DFT results

1. rhombohedral Mg$_{2}$ZrSnO$_{6}$ (R3, no. 146): TPSS conduction-band effective mass 0.45 m0
2. MgIr2Se6 (Cmmm): MACE-MPA-0 (machine-learned potential) frequency of the lowest Γ-point optical mode (negative values denote imaginary frequencies) -76.61 cm-1
3. SnMgSSe, nanosheet, biaxial strain ε$_{∥}$ = +0.75%: GGA-PBEsol (remark: without LO-TO splitting) highest-frequency Γ mode without LO–TO splitting 432 cm-1
4. orthorhombic Ti$_{2}$Pt$_{3}$ (Cmcm, no. 63), +0.8% [001] uniaxial strain: r²SCAN atomic volume 15.7 Å³ per atom